DFT results

Q: What does r2SCAN+rVV10 give for the band of the O-H stretch of hydrogen-bonded OH bonded to Si (the lower in wavenumber of 2 such; one mode per cell) at the reacting site before the step O-H* + O-Hf(OH)3* → (O)2Hf(OH)2* + H2O (earlier: HfCl4 binds at O-H and loses Cl as HCl, then H2O replaces the grafted group's Cl with OH, releasing HCl (three times)) on a-SiO2 surface at a coverage of 4.1 OH/nm² (1.5 nm² cell) (remark: not checked against measurements; one small patch, and a learned potential made the glass)?
A: The surface-normal component of the infrared intensity per cell is 520 km/mol.